Simulation summary

| Compound | Symmetry | Case | Theory | Remark | Result |
|---|---|---|---|---|---|
| Al5InN3P3 | P3m1, no. 156 | neutral phosphorus-site vacancy (V_P) (next to 1 Al and 3 In), calculated in a cell of 48 atoms | DFT-PBEsol | - | electronic density of states near the Fermi level (within about 0.4 eV) 0.112 states/eV per atom |
| GaLaNi (11-20) | P63/mmc, no. 194 | slab thickness = 6.4 Å | DFT-HSE06 | doubtful: it includes the strain energy of another functional's geometry | surface energy 1.2 J m-2 |
| Cr3Se4 | P-1 | Ti substituting for Cr (site 1 of 2), 1 in 12 | HSEsol | - | total spin moment per cell 2 μ_B; largest local magnetic moment (spin contribution) 3.454 μ_B |
| TaCo | Cmcm | (110) surface, 4.2 Å film | DFT-r2SCAN | - | average nearest-neighbor distance 2.447 angstrom; height difference between the highest and lowest nuclei in the film 2.531 angstrom; shortest interatomic distance 2.384 angstrom |